Calculated properties

orthorhombic B$_{4}$Al$_{4}$P$_{6}$SbAs (Imm2) by LDA (remark: doubtful: it includes the strain energy of another functional's geometry) → energy of mixing ΔE$_{mix}$ (reference states: B$_{2}$Al$_{2}$P$_{3}$As and B$_{2}$Al$_{2}$P$_{3}$Sb, both in space group Amm2) 2.807 meV per atom